Computed values

With GGA-PBEsol, we obtain for ordered Ti-for-Ge substitution (1 per 16 Ge sites) in germanium (Ge) (space group Fd-3m) (charge-neutral Ge15Ti cell with F-43m symmetry, sheared on the (111) plane in the [11-2] direction, remaining stresses relaxed to zero) (remark: not checked against measurements; the structure may change to another form before the highest stress; the unstrained cell is only metastable, so the peak may mark the guest's rearrangement and not the crystal's failure; earlier instabilities weren't tested) an engineering shear strain at the peak stress of 28 % and a change in the ideal shear strength from the pure host's of -29.0 %.
Calculations on LiF (space group Fm-3m) (in shear on (001) along [110], other stresses relaxed) with RPBE (remark: not checked against measurements) yield an engineering shear strain at the peak stress of 17.5 %.
With GGA-PBEsol, we obtain for wolfram (W) (space group Pm-3n) (A15-type, sheared along [010] on the (001) plane, remaining stresses relaxed to zero) (remark: not checked against measurements) an engineering shear strain at the peak stress of 35 %.
With r²SCAN, we obtain for CdS (space group P63mc) (wurtzite structure, in shear on (0001) along [2-1-10], other stresses relaxed) (remark: not checked against measurements) an engineering shear strain at the peak stress of 28 %.
Calculations on SnAg3 (space group Pmmn) (D0a with b < c < a, relaxed shear, slip plane (010), shear direction [001]) with GGA-PBEsol (remark: not checked against measurements) yield an engineering shear strain at the peak stress of 11.6 %.